Computed values

Crystal  Symmetry  Theory  Mixing enthalpy with respect to Fm-3m Mg2Si and Fm-3m Cd2Si [meV per atom]
ordered Mg1.75Cd0.25Si  No. 215  GGA-PBEsol  -7.107